Task: estimate the DFT (r2SCAN) result for the hexagonal BPTa2 (11-20) surface (P6_3/mmc) (6.6 Å thick film).
Answer: electron work function 4.4 eV

Task: estimate the PET-OMat-S (machine-learned potential) result for hexagonal intermetallic La6RhSn2 (P-62m) (remark: doubtful: it relaxed to a cell whose proportions differ from the given one's by over 8%; without LO-TO splitting).
Answer: highest phonon wavenumber at q = 0 (without LO–TO splitting) 121 cm^-1

Q: What does DSH give for a bismuth-on-sulfur substitution in tetragonal CuFSSr (P4/nmm) (site fraction 1/8) (remark: doubtful)?
A: The total magnetic moment per cell is 1 μB.

Q: What does hybrid DFT (HSE06) give for a neutral vacant indium site (4-fold site) in tetragonal ordered SrAg2In1.5Al0.5 (P-4m2) (30-atom host supercell, chemical potentials taken from the elemental phases) (remark: doubtful: it includes the strain energy of another functional's geometry)?
A: The formation enthalpy is 0.8 eV.

Task: estimate the hybrid DFT (HSE06) result for the (110) surface of SrTl (Pm-3m) (11.4 Å film).
Answer: density of states N(E) averaged over approximately E_F ± 0.2 eV 0.563 states/eV per atom

Task: estimate the r2SCAN+SOC result for a neutral Nb-on-Mo antisite in Nb3WMo2 (Cmmm) (24-atom cell, from the pure elements) (remark: doubtful: it includes the strain energy of another functional's geometry).
Answer: formation enthalpy 0.3 eV

Task: estimate the hybrid DFT (HSE06) result for the monoclinic Pb3S2Se (010) surface (P2_1/m) (4.2 Å thick film).
Answer: calculated direct band gap 2.490 eV

Task: estimate the hybrid DFT (HSE06) result for the cubic intermetallic YAg2Al (110) surface (Fm-3m) (11.9 Å thick film).
Answer: electron work function 3.6 eV

Q: What does hybrid DFT (HSE06) give for a neutral vacant vanadium site in a sheet of HfS2Se2V (36-atom host supercell, chemical potentials taken from the elemental phases) (remark: doubtful: it includes the strain energy of another functional's geometry)?
A: The formation enthalpy is 6.2 eV.

Q: What does DFT-PBEsol give for the cubic intermetallic NbCr (110) surface (Pm-3m) (10.8 Å thick film)?
A: The density of states N(E) averaged over approximately E_F ± 0.2 eV is 1.125 states/eV per atom.

Task: estimate the r2SCAN+SOC result for the (010) face of orthorhombic TaNbMoP3 (tantalum niobium molybdenum phosphide) (Amm2) (9.8 Å thick film) (remark: doubtful: the cells may differ in a second way, such as a distortion that only some of them made, so their differences needn't come from the stated change).
Answer: electron work function 4.3 eV

Task: estimate the DFT-PBEsol result for Ag3AuSb4Te4 (Cm).
Answer: theoretical density 7.922 g/cm3, avg. NN distance r_NN 2.791 Å, lattice parameter along the a axis 20.31 Å, unit-cell parameter b 4.469 Å, unit cell dimension c 7.493 Å and conventional-cell β 110.7 deg

Q: What does AM05 give for As substituting for Se in a sheet of Ga4TeSeS2 (1 in 4) (remark: doubtful)?
A: The VBM depth below vacuum is 5.1 eV.

Q: What does hybrid DFT (HSE06) give for the orthorhombic ordered Mg0.5Cd0.5S (010) surface (Pmc2_1) (21.1 Å thick film)?
A: The VBM depth below vacuum is 7.0 eV.

Task: estimate the DFT-PBEsol result for tetragonal intermetallic Sc3NiAu2 (P4/mmm).
Answer: density of states N(E) averaged over approximately E_F ± 0.4 eV 0.797 states/eV per atom

Q: What does MS0 give for a neutral cesium-on-silver antisite defect in cubic Cs2LuAgCl6 (cesium lutetium silver chloride) (Fm-3m) (supercell size: 40 atoms)?
A: The calculated width of the largest electronic gap close to E_F is 4.056 eV and the calculated HOMO-LUMO energy gap ΔE_HL is 4.056 eV.

Task: estimate the DFT-PBEsol result for a (001) thin film of TlCO2H (≈9-Å-thick layer).
Answer: E_vac − E_CBM 3.3 eV

Q: What does SevenNet-l3i5 (machine-learned potential) give for monoclinic ordered Mg0.125Hg0.125Zn0.75S0.5Te0.5 (Pm)?
A: The formation enthalpy is -0.5 eV atom⁻¹.

Q: What does hybrid DFT (HSE06) give for the (001) surface of Co2Pt2Cu3 (C2/m) (11.9 Å film)?
A: The density of states N(E) averaged over approximately E_F ± 0.2 eV is 0.329 states/eV per atom, the spin polarisation of the electronic states near the Fermi level is -22.50 % and the largest on-site spin moment is 2.390 μB.

Q: What does hybrid DFT (HSE06) give for a tin-on-lead substitution in monoclinic SrPb2Te3 (strontium lead telluride) (C2/m) (site fraction 1/10)?
A: The calculated width of the largest electronic gap close to E_F is 1.638 eV and the calculated HOMO-LUMO energy gap ΔE_HL is 1.638 eV.

Task: estimate the DFT (LDA) result for a neutral Sr vacancy in Sr2Ir4ZnSn3 (P-4m2) (30-atom cell, from the pure elements) (remark: doubtful: it includes the strain energy of another functional's geometry).
Answer: formation enthalpy 4.8 eV

Task: estimate the rev-vdW-DF2 result for a neutral vacant oxygen site (site 1 of 3) in monoclinic AgInO8Se2 (C2/m) (36-atom host supercell, chemical potentials taken from the elemental phases) (remark: doubtful: it includes the strain energy of another functional's geometry).
Answer: formation enthalpy 0.8 eV

Q: What does DFT-PBEsol give for the (001) surface of KRuO4 (I41/a) (12.6 Å film)?
A: The specific surface energy is 0.2 J/m².

Task: estimate the DFT-PBEsol result for a neutral vacant carbon site (next to 6 Nb) in trigonal C2N4Nb5W (P3m1) (48-atom host supercell, chemical potentials taken from the elemental phases).
Answer: formation enthalpy 2.1 eV